Calculated properties

Within r²SCAN, PdAs2 in C2/c, no. 15 is found to have an average electron effective mass of 0.14 m₀. Within HISS+SOC, CaSiSeO6 in P312, no. 149 is found to have an average electron effective mass of 0.68 m₀. AlGa3P2Bi2 in C2, no. 5 was studied in r²SCAN, where its average electron effective mass equals 0.04 m₀. KNa2TlBr3Cl in Pm, no. 6 was studied in r²SCAN, where its average electron effective mass equals 0.72 m₀. NaScCuAgCl6 in R3, no. 146 was studied in GGA-PBEsol (remark: doubtful), where its average electron effective mass equals 2.63 m₀. Zn3Pb3Se5Te in P3m1 was studied in TASK, where its average electron effective mass equals 1.01 m₀. Pb2Cd2S3Te in Pm, no. 6 was studied in optB88-vdW, where its average electron effective mass equals 0.25 m₀. Within LDA, KRbSnCl6 in P3m1, no. 156 is found to have an average electron effective mass of 0.48 m₀. AuIn4AlTe8 in P-42m, no. 111 was studied in GGA-PBEsol, where its average electron effective mass equals 0.07 m₀. Within WC, Y3Se2SF3 in R32, no. 155 is found to have an average electron effective mass of 0.29 m₀. Within GGA-PBEsol, Ba5Sb2OTe in P4/mmm, no. 123 is found to have an average electron effective mass of 0.19 m₀. ZnBiO2I in I4mm was studied in r2SCAN+D4, where its average electron effective mass equals 0.28 m₀. Within GGA-PBEsol, MgSbSe2I in C2/m is found to have an average electron effective mass of 0.26 m₀. Within r2SCAN+D3(BJ)-ATM, Sr3Bi2Se6 in R-3m is found to have an average electron effective mass of 0.30 m₀. Within r²SCAN, Rb2Au2SeS3 in Amm2, no. 38 is found to have an average electron effective mass of 0.66 m₀. AgAlSTe in I212121 was studied in LDA, where its average electron effective mass equals 0.17 m₀. BaMgPO4F in C2/c was studied in WC, where its average electron effective mass equals 0.44 m₀. Within GGA-PBEsol, ordered Rb2Se0.5Te0.5 in R-3m, no. 166 is found to have an average electron effective mass of 0.30 m₀. CsRbAu2O4 in Amm2 was studied in LDA, where its average electron effective mass equals 1.45 m₀. Li4NCl in R-3m, no. 166 was studied in GLLB-SC (remark: doubtful), where its average electron effective mass equals 0.49 m₀. Within HSE, BeZnTe2 in I-42d is found to have an average electron effective mass of 0.33 m₀. CdBe4S2Se3 in R3m was studied in r²SCAN, where its average electron effective mass equals 0.39 m₀. Ba2SbAsO6 in Fm-3m, no. 225 was studied in r2SCAN+rVV10, where its average electron effective mass equals 0.26 m₀. LiLuSTe in P3m1, no. 156 was studied in mBEEF, where its average electron effective mass equals 0.79 m₀.